1. SrCs₂P₂O₆ in R3̄m, no. 166: r2SCAN average volume of cesium atoms by Bader partitioning 32.1 Å3, average volume of strontium atoms by Bader partitioning 17.3 Å3, average volume of phosphorus atoms by Bader partitioning 5.5 Å3, average volume of oxygen atoms by Bader partitioning 17.0 Å3
2. GaCo₄ in I4/m, no. 87: r2SCAN size of the Ga NMR quadrupolar coupling CQ 0.337 MHz, maximum gallium nuclear quadrupole resonance (NQR) frequency 0.168 MHz
3. 12R-Ru₃ZrBa₄O₁₂: r2SCAN mean Bader effective charge QB of Ba 1.62 e, mean Bader effective charge QB of Zr 2.61 e, mean Bader effective charge QB of Ru 1.74 e, mean Bader effective charge QB of O -1.19 e
4. AlEuH₅ in P2₁2₁2₁, no. 19: r2SCAN average volume of europium atoms by Bader partitioning 18.8 Å3, average volume of aluminum atoms by Bader partitioning 4.5 Å3, average volume of hydrogen atoms by Bader partitioning 9.3 Å3
5. Sn₃GaAg₄Sr₂ in P4̄m2, no. 115: r2SCAN nearest-neighbour Ag–Sn distance 2.72 Å, nearest-neighbour Ag–Ga distance 2.76 Å, nearest-neighbour Sr–Sn distance 3.51 Å
6. Na3FeO4 in P2/c: r2SCAN+U formation energy -1.54 eV per atom
7. TlSr in Pm3̄m, no. 221: r2SCAN interband imaginary permittivity ε″ at 0.5 eV 46, interband imaginary permittivity ε″ at 0.75 eV 25, interband imaginary permittivity ε″ at 1 eV 21, interband imaginary permittivity ε″ at 1.25 eV 18, interband imaginary permittivity ε″ at 1.5 eV 14, interband imaginary permittivity ε″ at 2 eV 5.3
8. InTi₂B₂ in Cmmm, no. 65: r2SCAN interband imaginary permittivity ε″ at 3 eV 15, interband imaginary permittivity ε″ at 5 eV 12
9. Cu14ZnGa in Amm2: r2SCAN 3d-projected local density of states at the Fermi level per eV per copper atom 0.10, 3d-projected local density of states at the Fermi level per eV per zinc atom 0.010, 4s-projected local density of states at the Fermi level per eV per gallium atom 0.087, 4p-projected local density of states at the Fermi level per eV per gallium atom 0.47
10. SnNpKBr₆ in P3̄1c, no. 163: r2SCAN+U electric field gradient Vzz at Br -11.5 ×10²¹ V/m², asymmetry parameter η of the Br EFG tensor 0.71, size of the Br NMR quadrupolar coupling CQ 85.5 MHz, maximum bromine nuclear quadrupole resonance (NQR) frequency 46.2 MHz
11. Sn₃Co₂ in C2/c, no. 15: r2SCAN plasma frequency 1.67 eV, r.m.s. Fermi speed 2.51 ×10⁵ m/s, product of resistivity and mean free path 49.8 ×10⁻¹⁶ Ω m², lowest plasma frequency ωp 1.18 eV, highest plasma frequency ωp in any direction 1.98 eV, resistivity–mean free path product along the best axis 39.6 ×10⁻¹⁶ Ω m²
12. Ag₂PdMg₄ in R3̄m, no. 166: r2SCAN (remark: metallic, and in good metals electrons carry most of the heat) electronic thermal conductivity LσT at 300 K (Wiedemann–Franz) 99 W/(m K), bulk-to-shear modulus ratio 2.26, longitudinal sound velocity 4.41 km s⁻¹, shear sound velocity 2.33 km s⁻¹, average speed of sound 2.60 km s⁻¹, T_Debye 290 K, κL,min 0.71 W/(m K)
13. SnGa₄Sb₂Te in I4̄2m, no. 121: GW (G₀W₀@r2SCAN) calculated lowest direct bandgap 0.73 eV, VBM quasiparticle weight Z 0.75, Z factor at the conduction band edge 0.76, calculated energy gap including spin-orbit interaction 0.54 eV, calculated minimum direct band gap with spin-orbit coupling 0.54 eV
14. PdSb2 in Pa-3, 121Sb Mössbauer spectrum: r2SCAN δIS (Sb, rel. to InSb) -1.13 mm/s, eQV_zz(Sb) -2.16 mm/s, electric field gradient Vzz at Sb 4.93 ×10²¹ V/m², asymmetry parameter η of the Sb EFG tensor 0.00
15. AlPtLa in Pbcm, no. 57: r2SCAN ρλ along the worst axis 44.4 ×10⁻¹⁶ Ω m²
16. ZnMgScY in P4mm, no. 99: r2SCAN Y 4d orbital occupancy per atom 2.5, Y 4d-band center vs. EF (occupied states) -1.40 eV, Sc 3d orbital occupancy per atom 2.1, Sc 3d-band center vs. EF (occupied states) -1.23 eV, Zn 3d orbital occupancy per atom 9.9, Zn 3d-band center vs. EF (occupied states) -7.17 eV